Calculated properties

monoclinic ZrO2, point defect Al_Zr, charge +1, spin 1, about C1 symmetry, nucleus: Zr with 7 O at 2.03 to 2.28 Å, 2.28 Å from the atom with the most spin / PBEsol on HSE06 geometries (remark: a lower, rearranged state exists; the isotropic part lacks core polarization) / axial ⁹¹Zr hyperfine coupling b (A∥ = a + 2b) 0.44 MHz